Calculations on MoO2Cl2 adsorbed on a full inhibitor layer of butanethiol (bound by BuSH → C4H9* + S* + ½ H2; 2.7 per nm²), less one molecule per cell, on clean (110) facet of W (simulation cell cross-section 1.48 nm²) with r2SCAN+rVV10 (remark: not checked against measurements) yield a molecular adsorption energy (negative if bound) of -4.03 eV.

Calculations on MoO2Br2 adsorbed on methylated amorphous SiO2 (a model of SiOCH), with 2.8 Si-CH3 and 1.4 OH per nm² (1.45 nm² cell) with rev-vdW-DF2//r2SCAN+rVV10 (remark: not checked against measurements; one patch of a glass that a learned potential made; the slab may have a lower form) yield a molecular adsorption energy (negative if bound) of -0.62 eV.

With r2SCAN+rVV10, we obtain for methoxo(methyl)bis(methylcyclopentadienyl)hafnium adsorbed on a full inhibitor layer of butanethiol (bound by BuSH + OH* → C4H9S* + H2O; 3.3 per nm²), less one molecule per cell, on non-crystalline HfO2 with 6.7 surface OH groups per square nanometer (simulation cell cross-section 1.19 nm²) (remark: not checked against measurements; one patch of a glass that a learned potential made) a molecular adsorption energy (negative if bound) of -0.91 eV.

Calculations on HfCl4 adsorbed on a full inhibitor layer of hexafluoroacetylacetone (enol) (bound by Hhfac → C5HO2F6* + ½ H2; 2.5 per nm²), less one molecule per cell, on clean (0001) facet of Ru (simulation cell cross-section 1.57 nm²) with optB88-vdW//r2SCAN+rVV10 (remark: not checked against measurements) yield a molecular adsorption energy (negative if bound) of -2.39 eV.

Calculations on bis(2,4-dimethylpentadienyl)ruthenium adsorbed on a full inhibitor layer of acetylacetone (enol) (bound by Hacac + NH2* → C5H7O2* + NH3; 3.4 per nm²), less one molecule per cell, on amorphous Si3N4 with 4.3×10¹⁴ cm⁻² NH2 and 4.3×10¹⁴ cm⁻² NH (simulation cell cross-section 1.16 nm²) with optB88-vdW//r2SCAN+rVV10 (remark: not checked against measurements; one patch of a glass that a learned potential made; the slab has a lower form) yield a molecular adsorption energy (negative if bound) of -1.18 eV.

With r2SCAN+rVV10, we obtain for MoCl5 adsorbed on a full inhibitor layer of butanal (bound by butanal → C4H7O* + ½ H2; 5.6 per nm²) on bare TiN(100) (1.78 nm² cell) (remark: not checked against measurements; the adsorbed precursor is ionized, so this holds only at about one per cell) a molecular adsorption energy (negative if bound) of -1.50 eV.